DFT results

At the BEEF-vdW level, the (100) surface of Sr2Ca2Bi2S in I4/mmm (5.2 Å film) shows an EA of 2.77 eV.
At the r²SCAN+D3(BJ) level, a sheet of Hf$_4$VS$_8$Se$_2$ in Cm, #8 (number of layers: 1) (remark: doubtful: the reference from which the result counts may be unsound) shows an EA of 6.02 eV.
According to r²SCAN, a (100)-oriented surface of GaI$_2$ (gallium(II) iodide) in C2, #5 (t$_{film}$ = 8.2 Å) has an EA of 3.62 eV.
At the GGA-PBEsol level, a (11$\bar{2}$0)-oriented surface of Hg$_2$Zn$_2$S$_3$Te in P3m1, #156 (t$_{film}$ = 4.0 Å) shows an EA of 3.65 eV.